Simulation summary

| compound | space group | functional | result |
|---|---|---|---|
| Co6Ge2Si | P-6 | DFT (PBEsol) | theoretical band gap 0.00 eV |
| InGaAs2 | P3m1 | MACE-MPA-0 (machine-learned potential) | volume per atom 26.9 A^3/atom |